Simulation summary

* amorphous InGaZnO4 of low density (5.24 g/cm³), metal with a share of the trapped electrons at interstitial H (charge -1; with two electrons trapped on metals): HSE06 ΔSCF on r2SCAN geometries (remark: not checked against measurements; a learned potential made the glass; most sites include a lasting rearrangement of the glass; most sites are probably less stable than at charge +1) 1σ spread of the Ga 2p core-level binding-energy shift over 11 sites where that atom is Ga 0.18 eV